Simulation summary

reaction Zr(N(CH3)2)2(Cp)* → Zr(N(CH3)2)(Cp)* + N(CH3)2* on Si-terminated ZrSi2(021) (axes c < a < b) | rev-vdW-DF2 (remark: this method missed its lab check; the barrier may be far too high, as the path may not begin at the reactant's lowest pose) | forward barrier Ea,fwd, referenced to the adsorbed reactant 0.30 eV
the reaction Si2H6* → SiH3SiH2* + H* on Si-terminated tetragonal WSi2(112) | optB88-vdW//rev-vdW-DF2 (remark: the same calculation in rev-vdW-DF2 missed its lab check) | forward barrier Ea,fwd, referenced to the adsorbed reactant 0.38 eV | ETS − E(gas-phase reactant) -0.09 eV
reaction Mo((CH3)3CN)2(N(CH3)2)2* → Mo(CH3C(CH2)(CH3)N)((CH3)3CN)(N(CH3)2)2* + H* on Si-terminated tetragonal MoSi2(112) | r2SCAN+rVV10//rev-vdW-DF2 (remark: the same calculation in rev-vdW-DF2 missed its lab check) | forward barrier Ea,fwd, referenced to the adsorbed reactant 1.89 eV | ETS − E(gas-phase reactant) -1.58 eV
reaction Ni(iPr-dad)2* → Ni(iPr-dad)* + iPr-dad* on Si-terminated NiSi2(111), iPr-dad: 1,4-diisopropyl-1,4-diazabutadiene | rev-vdW-DF2 (remark: this method missed its lab check; the path may rise further; only an estimate, as no saddle converged) | forward barrier Ea,fwd, referenced to the adsorbed reactant 0.69 eV | ETS − E(gas-phase reactant) -0.59 eV
AlHF(ads) → AlH(ads) + F(ads) on the Ir(111) surface | RPBE//rev-vdW-DF2 (remark: a bond is so stretched that an adsorbate may be little more than its pieces) | forward barrier Ea,fwd, referenced to the adsorbed reactant 2.60 eV
Ru(OH)(ads) → RuO(ads) + H(ads) on the Ru(10-15) surface | rev-vdW-DF2 (remark: this method missed its lab check) | forward barrier Ea,fwd, referenced to the adsorbed reactant 1.02 eV
HfHN* dissociation to HfN* + H* on HfN(100) (Hf/N termination) | rev-vdW-DF2 (remark: this method missed its lab check; the program warned about an electronic state) | forward barrier Ea,fwd, referenced to the adsorbed reactant 0.78 eV
reaction Rh(cod)* → Rh(cyclo[CCH2CH2CHCHCH2CH2CH])* + H* on Rh(211), cod: 1,5-cyclooctadiene | r2SCAN+rVV10//rev-vdW-DF2 (remark: the same calculation in rev-vdW-DF2 missed its lab check; the slab's lower magnetic state isn't used) | forward barrier Ea,fwd, referenced to the adsorbed reactant 0.22 eV
the reaction Co(CO)(NO)* → Co(NO)* + CO* on Co/Si-terminated CoSi2(110) | RPBE//rev-vdW-DF2 (remark: the surface itself rearranges; the saddle is mainly another motion than the bond's breaking) | forward barrier Ea,fwd, referenced to the adsorbed reactant 0.21 eV
dissociation of adsorbed HF into F* and H* on Mo(110) at a F precoverage of 10.7 nm⁻², periodic surface cell of 1.12 square nanometres | RPBE//rev-vdW-DF2 (remark: an adsorbed state may be short-lived; the layer has a lower arrangement that the search missed; the layer rearranges into a higher form than its reference, and a lower one may exist) | forward barrier Ea,fwd, referenced to the adsorbed reactant 0.49 eV
the reaction Ti(CH3NCH2)(N(CH3)2)* → Ti(N(CH3)2)* + CH3NCH2* on Al-terminated Al3Ti(110) | RPBE//rev-vdW-DF2 (remark: the program warned about an electronic state) | forward barrier Ea,fwd, referenced to the adsorbed reactant 1.60 eV
CCCC(a) → CCC(a) + C(a) on IrSi(011) (Si termination, b < a < c) | rev-vdW-DF2 (remark: this method missed its lab check; the barrier may be too low, as DFT didn't follow the whole path) | forward barrier Ea,fwd, referenced to the adsorbed reactant 1.71 eV
cleavage of hydrogen from surface-bound CNH2, with CNH and H both staying adsorbed, on RuAl(100) terminated by aluminum | RPBE//rev-vdW-DF2 | forward barrier Ea,fwd, referenced to the adsorbed reactant 0.95 eV
dissociation of adsorbed cyclo[CH2CH2CH2CH2CH2CH2CH2CH] into cyclo[CH2CH2CH2CH2CH2CH2CHCH]* and H* on Al/Ir-terminated IrAl(110) | r2SCAN+rVV10//rev-vdW-DF2 (remark: the same calculation in rev-vdW-DF2 missed its lab check) | forward barrier Ea,fwd, referenced to the adsorbed reactant 0.51 eV
conversion of adsorbed C2H6 to 2 CH3 adsorbates on the (210) surface of TiSi (Si-terminated, axis order b < c < a) | rev-vdW-DF2 (remark: this method missed its lab check) | forward barrier Ea,fwd, referenced to the adsorbed reactant 2.44 eV | ETS − E(gas-phase reactant) 2.08 eV
ZnCl* → Zn* + Cl* on Ni(111) | optB88-vdW//rev-vdW-DF2 (remark: the same calculation in rev-vdW-DF2 missed its lab check) | forward barrier Ea,fwd, referenced to the adsorbed reactant 0.18 eV